Compound & Space group & Functional & c44 [GPa] & Hill-averaged Poisson ratio & Isotropic aggregate VP [km s⁻¹] & vt (polycrystal) [km s⁻¹] & Debye temperature from elastic constants [K] \\
\hline
Heusler YAu2In & Fm-3m & DFT-PBEsol & 39.56 & 0.385 & 3.414 & 1.477 & 181.8 \\
TaMo2 & P-3m1 & EAM (force field) & 99.26 & 0.315 & 5.498 & 2.856 & 375.4 \\